We ran r2SCAN+rVV10 on triclinic C$_{3}$H$_{7}$FeN$_{2}$O$_{2}$S in P-1, no. 2 and found that its electron density of states mass is 22 m_e, its effective density of conduction states at 300 K is 2.5e+21 per cm³, its distance to the next conduction band of its spin is 0.30 eV, its hole mass is 4.8 m_e, its hole density of states mass is 6.9 m_e and its effective density of valence states at 300 K is 4.5e+20 per cm³.